formula, case, method, remark, result
the reaction SiH4* → SiH3* + H* on Si-terminated tetragonal MoSi2(112) precovered with 16.9 F per nm², 1.24 nm² cell, r²SCAN+rVV10//rev-vdW-DF2, "not checked against measurements; the surface itself rearranges; the layer rearranges into a higher form than its reference, and a lower one may exist; the layer has a lower arrangement that the search missed; may include a further rebuilding of the surface", reaction energy with each species adsorbed separately 0.42 eV
*CH3CH2CH2CH3 → *CH3CH2CH2CH2 + *H over Rh(100), -, RPBE//rev-vdW-DF2, not checked against measurements, reaction energy with each species adsorbed separately 0.29 eV
dissociation of cod* into cyclo[CCH2CH2CHCHCH2CH2CH]* and H* on Ir(100), "cod: 1,5-cyclooctadiene", rev-vdW-DF2, not checked against measurements, reaction energy with each species adsorbed separately -0.25 eV
surface step Cu(CH3C(O)CHC(CH2)O)* → Cu* + CH3C(O)CHC(CH2)O* on the Al/Cu-terminated η2-CuAl(001) surface (axes b < c < a), -, RPBE//rev-vdW-DF2, this method puts whole depositions too far uphill, reaction energy with each species adsorbed separately -0.31 eV
HfF* → Hf* + F* step on the (100) surface of HfN with mixed Hf/N termination, -, optB88-vdW//rev-vdW-DF2, this method puts whole depositions too far uphill, reaction energy with each species adsorbed separately 0.52 eV
the reaction Si3H8* → SiH3SiH2* + SiH3* on Si-terminated CoSi2(111) precovered with 1.3 iPr-amd per nm², "1.49 nm² cell, iPr-amd: N,N'-diisopropylacetamidinate", RPBE//rev-vdW-DF2, not checked against measurements, reaction energy with each species adsorbed separately 0.17 eV
"otherwise clean Si(001)-2×1, strained by +1.5% in its plane", "reaction SiH2* → SiH* + H* (decomposition of an adsorbed fragment; the group's H moves to a surface Si atom that is two bonds from its site) bridging the two atoms of one dimer (Si and Si), 2.44 nm² cell", RPBE//r²SCAN+rVV10, not checked against measurements; the path was followed in a higher electronic state, reaction energy (negative = exothermic) 0.19 eV
Br loss from HfBr2* to give HfBr* and Br* on the Si-terminated (210) facet of HfSi (axis convention b < c < a), -, rev-vdW-DF2, this method puts whole depositions too far uphill, reaction energy with each species adsorbed separately 1.03 eV
HCOOH* → HCOO* + H* on acac-precovered Ru(0001) (2.5 acac/nm²), "1.59 nm² cell, acac: acetylacetonate", rev-vdW-DF2, not checked against measurements, reaction energy with each species adsorbed separately -1.28 eV
amorphous SiO2 with 4.1 OH per nm², "etch step (*O)2SiF2 + HF(g) → (*O)SiF3 + *OH (HF breaking the Si-O back bond, with a neighbouring group of the surface as the proton's relay), at a site where one Si atom starts bonded to F at 1.58, F at 1.58, O at 1.59, O at 1.61 Å, 1.45 nm² cell", ωB97M-V//r²SCAN+rVV10, "not checked against measurements; one patch of a glass that a learned potential made; one site of one small amorphous model; the surface is metastable, as it has a lower form", "reaction energy relative to the separated reactants -0.34 eV; reaction energy relative to the separated reactants, at the most favorable site found -0.51 eV"
Al(CH3)2Cl* → Al(CH3)Cl* + CH3* on D0₂₃ ZrAl3(110) (Al-terminated), -, r²SCAN+rVV10//rev-vdW-DF2, this method puts whole depositions too far uphill, reaction energy with each species adsorbed separately 0.04 eV
reaction Ni(iPr-amd)* + H* → Ni* + HiPr-amd* on Al-terminated Ni2Al3(10-11), "HiPr-amd: N,N'-diisopropylacetamidine, iPr-amd: N,N'-diisopropylacetamidinate", r²SCAN+rVV10//rev-vdW-DF2, this method puts whole depositions too far uphill, reaction energy with each species adsorbed separately 0.59 eV
*CH3C(CH3)CH3 → *CH3C(CH2)CH3 + *H on NiAl(100) (Al-terminated), -, r²SCAN+rVV10//rev-vdW-DF2, not checked against measurements, reaction energy with each species adsorbed separately -0.44 eV
surface reaction Al(CH3)2Cl2(ads) + RuCl3(ads) → Ru(CH3)Cl3(ads) + Al(CH3)Cl2(ads) on Al/Ru-terminated RuAl(110), -, RPBE//rev-vdW-DF2, this method puts whole depositions too far uphill; a bond is so stretched that an adsorbate may be little more than its pieces, reaction energy with each species adsorbed separately -1.16 eV
otherwise clean Ge(001)-2×1, "reaction SbH2* → SbH* + H* (decomposition of an adsorbed fragment; the group's H moves to a surface Ge atom that is bonded to its site, and its Sb atom bonds to a surface Ge atom that is bonded to its site) at neighbouring atoms of two dimers in one row (Ge-SbH2 and Ge-H), 2.56 nm² cell", rev-vdW-DF2//r²SCAN+rVV10, "not checked against measurements; a state with two lone dangling bonds may have a lower, spin-polarized form", reaction energy (negative = exothermic) -0.28 eV